Crystal	Space group	Functional	Remark	ΔE_mix vs. I4/m Ca5Se4Te and I4/m Cd5Se4Te [meV per atom]
Ca3Cd2Se4Te	Cm	DFT (LDA)	doubtful: it includes the strain energy of another functional's geometry	20.90